crystal & space group & functional & mass density [g cm⁻³] & energy relative to competing phases [meV/atom] & density of states at the Fermi level [per eV per atom] \\
\hline
YBi₂Se₄ & R3̄m & r2SCAN+D4 & 6.63 & 155 & 0.51 \\